{"compound": "Fe-Pt-Pd compound Fe₅Pt₄Pd", "space_group": "P4/mmm", "system": "(110) surface plane, d_slab = 7.6 Å", "method": "HSE06", "work function [eV]": 4.62}